CuIn2S3Cl (space group R-3m) by r²SCAN => distance to the next valence band 0.00 eV
C3H11ClNOP (space group P-1) by r2SCAN+rVV10 => elastic constant (C44) 3.9 GPa, elastic constant (C55) 7.6 GPa, elastic constant (C66) 5.9 GPa, elastic constant (C14) 0.4 GPa, elastic constant (C15) 2.6 GPa, elastic constant (C16) -1.9 GPa